DFT results

| Formula | System | Functional | Remark | Emission FWHM at 0 K for electron capture in charge state -1 [eV] | 0 K emission peak width (FWHM) for capture of a VBM hole by the -2 charge state [eV] |
|---|---|---|---|---|---|
| 4H-silicon carbide | (Sc_Si + Sc_Si) complex, kk configuration on Si sites, total magnetic moment 1 μ_B for q = -1 and 0 μ_B for q = -2 | HISS | the pair isn't bound at some charges; such values missed their lab check | 0.42 | 0.40 |